DFT results

| Compound | Symmetry | Functional | Electronic density of states near the Fermi level (within about 0.2 eV) [states/eV per atom] | Hill shear modulus [GPa] | Young's modulus (Voigt–Reuss–Hill average) [GPa] | Elastic constant C11 [GPa] | Elastic constant C12 [GPa] | Elastic constant C13 [GPa] |
|---|---|---|---|---|---|---|---|---|
| Cu2Sr2PAs | P-6m2 | GGA-PBEsol | 0.131 | 46.55 | 114.1 | 156.8 | 38.99 | 39.53 |